Computed values

1. tetragonal Li$_{6}$BiSb [P4/mmm]: SCAN (remark: doubtful: it includes the strain energy of another functional's geometry) enthalpy of mixing ΔH$_{mix}$ from the Fm$\bar{3}$m end members Li$_{3}$Sb and Li$_{3}$Bi 2.644 meV atom⁻¹